Simulation summary

crystal	symmetry	system	theory	remark	result
Mg₉InGa₂	P4/mmm	Si-on-Ga substitution, substituted fraction x = 1/8	DFT (PBEsol)	-	density of states within about 0.4 eV of the Fermi level 0.393 states/eV per atom
Y5CN4	R-3m	(11-20) surface, 3.4 Å film	hybrid DFT (HSE06)	doubtful: it includes the strain energy of another functional's geometry	surface energy 1.7 J/m2
Ca₂Ni₃P₄	P4̄m2	neutral vacancy on the Ca sublattice, 36-atom host supercell	r²SCAN+rVV10	-	density of states within about 0.4 eV of the Fermi level 0.527 states/eV per atom
La₂Pd₄Ga₃Al	C222	-	DFT (r2SCAN)	doubtful: a reported test of magnetic order or of stability may not show what is said of it	lattice constant a 6.033 Å; lattice constant b 6.462 Å